bixbyite Y₂O₃, Cl_O center, charge 0, spin 1/2, about C1 symmetry, nucleus: Y with 5 O at 2.18 to 2.44 Å and 1 Cl at 2.64 Å, with the most spin | HSE (remark: hardly checked against measurements for such a metal; the orbital term is left out, and may be large; the isotropic part lacks core polarization) | ⁸⁹Y hyperfine A-tensor eigenvalue of smallest magnitude: -82.4 MHz | yttrium-89 principal hyperfine coupling of intermediate magnitude: -84.5 MHz | largest-magnitude principal value of the ⁸⁹Y hyperfine tensor: -98.0 MHz
polar orthorhombic HfO₂ (Pca2₁, #29), Y_Hf-Hᵢ associate, charge -1, spin 1/2, about C1 symmetry, nucleus: Y with 7 O at 2.19 to 2.36 Å and 1 H at 2.39 Å, part of the defect, 2.39 Å from the atom with the most spin | HSE (remark: this charge is never the stable one; the electron may be partly the host's own; the isotropic part lacks core polarization) | ⁸⁹Y hyperfine A-tensor eigenvalue of smallest magnitude: 4.83 MHz | yttrium-89 principal hyperfine coupling of intermediate magnitude: 4.94 MHz | largest-magnitude principal value of the ⁸⁹Y hyperfine tensor: 5.16 MHz